Simulation summary

GAM gives In3GaN2As2 in Cm, No. 8 a G_VRH of 37.66 GPa, a VRH Young's modulus of 94.81 GPa, a ν_VRH of 0.259, an empirically estimated Vickers hardness of 5.686 GPa, a longitudinal acoustic velocity (polycrystalline average) of 4.496 km/s and a polycrystalline shear wave velocity of 2.564 km/s.
Stillinger-Weber (force field) predicts that Cd4ZnSe2Te3 in R3m, No. 160 has a G_VRH of 23.40 GPa, a VRH Young's modulus of 60.60 GPa, an elastic stiffness constant C11 of 81.52 GPa, an elastic stiffness constant C12 of 34.05 GPa, an elastic stiffness constant C13 of 31.00 GPa and an elastic stiffness constant C33 of 88.05 GPa.
PET-MAD-S 1.6 (machine-learned potential) gives MgZn4Te4S in I-4, No. 82 a G_VRH of 22.62 GPa, a VRH Young's modulus of 58.70 GPa, an elastic stiffness constant C11 of 72.63 GPa, an elastic stiffness constant C12 of 33.13 GPa, an elastic stiffness constant C13 of 38.78 GPa and an elastic stiffness constant C33 of 68.52 GPa.
DFT (PBEsol) gives SrInCuS3 in Cmcm, No. 63 a G_VRH of 20.22 GPa, a VRH Young's modulus of 54.44 GPa, a ν_VRH of 0.346, a longitudinal acoustic velocity (polycrystalline average) of 4.156 km/s and a polycrystalline shear wave velocity of 2.017 km/s.
PET-OMAD-S (machine-learned potential) gives IrRhZn4Si2 in P-6m2, No. 187 a G_VRH of 62.13 GPa, a VRH Young's modulus of 163.8 GPa, an elastic stiffness constant C11 of 269.4 GPa, an elastic stiffness constant C12 of 152.4 GPa, an elastic stiffness constant C13 of 74.57 GPa and an elastic stiffness constant C33 of 232.6 GPa.
PET-OMat-S (machine-learned potential) predicts that CuIn3P2S2 in P-4m2 has a G_VRH of 28.11 GPa, a VRH Young's modulus of 73.08 GPa, an elastic stiffness constant C11 of 109.6 GPa, an elastic stiffness constant C12 of 27.93 GPa, an elastic stiffness constant C13 of 48.68 GPa and an elastic stiffness constant C33 of 78.94 GPa.
DFT (PBEsol) predicts that InAl3P2SbAs in Amm2, No. 38 has a G_VRH of 33.60 GPa, a VRH Young's modulus of 86.33 GPa, a highest Γ-point phonon frequency of the simulation cell of 388.6 cm-1, an excess enthalpy over a mechanical mixture of Amm2 InAl3P2As2 and Amm2 InAl3P2Sb2 of 26.78 meV per atom, a ν_VRH of 0.285 and an empirically estimated Vickers hardness of 5.073 GPa.
MACE-MPA-0 (machine-learned potential) predicts that PtIrCu2 in Fm-3m has a G_VRH of 46.67 GPa, a VRH Young's modulus of 130.3 GPa, an elastic stiffness constant C11 of 216.5 GPa, an elastic stiffness constant C12 of 205.6 GPa, an elastic stiffness constant C44 of 130.6 GPa and a ν_VRH of 0.396.
PET-OMAD-S (machine-learned potential) predicts that defect chalcopyrite cadmium thioaluminate in I-4, No. 82 has a G_VRH of 22.74 GPa, a VRH Young's modulus of 57.50 GPa, an elastic stiffness constant C11 of 61.47 GPa, an elastic stiffness constant C12 of 28.10 GPa, an elastic stiffness constant C13 of 32.67 GPa and an elastic stiffness constant C33 of 55.70 GPa.
PET-OMAD-S (machine-learned potential) gives Cu2HgCl3I in P1 a G_VRH of 7.08 GPa, a VRH Young's modulus of 19.09 GPa, a highest Γ-point phonon frequency of the simulation cell of 249.8 cm-1, a ν_VRH of 0.349, a longitudinal acoustic velocity (polycrystalline average) of 2.425 km/s and a polycrystalline shear wave velocity of 1.167 km/s.
SevenNet-0 (machine-learned potential) gives Ta2Nb3VAsP5 in Cm, No. 8 a G_VRH of 60.86 GPa, a VRH Young's modulus of 162.0 GPa, a highest Γ-point phonon frequency of the simulation cell of 330.1 cm-1, an excess enthalpy over a mechanical mixture of Cm Ta2Nb4AsP5 and Cm Ta2V4AsP5 of 9.230 meV per atom, a ν_VRH of 0.331 and a longitudinal acoustic velocity (polycrystalline average) of 5.503 km/s.
MACE-MPA-0 (machine-learned potential) predicts that Ti3Pt2CoAl3 in P-62m, No. 189 has a G_VRH of 54.79 GPa, a VRH Young's modulus of 147.2 GPa, an elastic stiffness constant C11 of 264.2 GPa, an elastic stiffness constant C12 of 139.5 GPa, an elastic stiffness constant C13 of 138.2 GPa and an elastic stiffness constant C33 of 147.4 GPa.
MACE-MPA-0 (machine-learned potential) gives Ti6Ru2ZnCd3 in I4mm, No. 107 (remark: doubtful: it relaxed to a cell whose proportions differ from the given one's by over 8%) a G_VRH of 40.61 GPa, a VRH Young's modulus of 108.0 GPa, a highest Γ-point phonon frequency of the simulation cell of 245.9 cm-1, an excess enthalpy over a mechanical mixture of P4/mmm Ti3RuZn2 and P4/mmm Ti3RuCd2 of 20.86 meV per atom, a ν_VRH of 0.330 and a longitudinal acoustic velocity (polycrystalline average) of 4.704 km/s.
SevenNet-0 (machine-learned potential) predicts that HfZrMoAu in P4mm, No. 99 (remark: doubtful: it relaxed to a cell whose proportions differ from the given one's by over 8%) has a G_VRH of 24.67 GPa, a VRH Young's modulus of 70.42 GPa, an elastic stiffness constant C11 of 204.2 GPa, an elastic stiffness constant C12 of 148.9 GPa, an elastic stiffness constant C13 of 142.9 GPa and an elastic stiffness constant C33 of 181.8 GPa.
PET-OMat-S (machine-learned potential) predicts that KLiIn2Se4 in I-4, No. 82 (remark: doubtful: it relaxed to a cell whose proportions differ from the given one's by over 8%) has a G_VRH of 6.67 GPa, a VRH Young's modulus of 18.23 GPa, an elastic stiffness constant C11 of 40.05 GPa, an elastic stiffness constant C12 of 20.33 GPa, an elastic stiffness constant C13 of 20.89 GPa and an elastic stiffness constant C33 of 20.40 GPa.
SevenNet-l3i5 (machine-learned potential) gives PtAg5 in Cmmm a G_VRH of 33.15 GPa, a VRH Young's modulus of 90.72 GPa, a ν_VRH of 0.368, a longitudinal acoustic velocity (polycrystalline average) of 3.707 km/s, a polycrystalline shear wave velocity of 1.692 km/s and a Debye temperature Θ_D from the average sound velocity of 218.5 K.
SevenNet-0 (machine-learned potential) gives Ta3Mn3Ir3Al2Tl in Imm2 a G_VRH of 34.33 GPa, a VRH Young's modulus of 96.49 GPa, a highest Γ-point phonon frequency of the simulation cell of 311.4 cm-1, an excess enthalpy over a mechanical mixture of F-43m TaMnIrAl and F-43m TaMnIrTl of 2.706 meV per atom, a ν_VRH of 0.405 and a longitudinal acoustic velocity (polycrystalline average) of 3.923 km/s.
PET-OMat-S (machine-learned potential) gives Y4PAsBi2 in P2/m, No. 10 a G_VRH of 35.96 GPa, a VRH Young's modulus of 90.82 GPa, a ν_VRH of 0.263, a longitudinal acoustic velocity (polycrystalline average) of 4.100 km/s, a polycrystalline shear wave velocity of 2.326 km/s and a Debye temperature Θ_D from the average sound velocity of 255.2 K.
MACE-MPA-0 (machine-learned potential) gives NaLi2MoF6 in R-3, No. 148 a G_VRH of 24.18 GPa, a VRH Young's modulus of 62.39 GPa, an elastic stiffness constant C11 of 80.95 GPa, an elastic stiffness constant C12 of 27.67 GPa, an elastic stiffness constant C13 of 32.19 GPa and an elastic stiffness constant C33 of 104.9 GPa.
Stillinger-Weber (force field) gives CdHgZn3S3Te2 in Cm, No. 8 a G_VRH of 28.49 GPa, a VRH Young's modulus of 76.02 GPa, a highest Γ-point phonon frequency of the simulation cell of 435.3 cm-1, an excess enthalpy over a mechanical mixture of Cm Cd2Zn3S3Te2 and Cm Hg2Zn3S3Te2 of -1.419 meV per atom, a ν_VRH of 0.334 and a longitudinal acoustic velocity (polycrystalline average) of 4.470 km/s.
MACE-MPA-0 (machine-learned potential) predicts that RuNiCuAl3 in P4mm, No. 99 has a G_VRH of 81.06 GPa, a VRH Young's modulus of 207.8 GPa, an elastic stiffness constant C11 of 251.7 GPa, an elastic stiffness constant C12 of 115.2 GPa, an elastic stiffness constant C13 of 116.4 GPa and an elastic stiffness constant C33 of 231.7 GPa.
SevenNet-l3i5 (machine-learned potential) gives YTlGeCl6 in P312, No. 149 a G_VRH of 2.41 GPa, a VRH Young's modulus of 6.88 GPa, an elastic stiffness constant C11 of 26.80 GPa, an elastic stiffness constant C12 of 22.58 GPa, an elastic stiffness constant C13 of 11.39 GPa and an elastic stiffness constant C33 of 15.62 GPa.
MACE-MPA-0 (machine-learned potential) gives ZrInGa2 in I-4m2, No. 119 a G_VRH of 55.75 GPa, a VRH Young's modulus of 139.2 GPa, an elastic stiffness constant C11 of 160.0 GPa, an elastic stiffness constant C12 of 101.2 GPa, an elastic stiffness constant C13 of 41.20 GPa and an elastic stiffness constant C33 of 154.7 GPa.
PET-OMat-S (machine-learned potential) predicts that Rb2AuBr in R3m, No. 160 has a G_VRH of 5.34 GPa, a VRH Young's modulus of 13.61 GPa, an elastic stiffness constant C11 of 15.02 GPa, an elastic stiffness constant C12 of 7.18 GPa, an elastic stiffness constant C13 of 6.11 GPa and an elastic stiffness constant C33 of 22.62 GPa.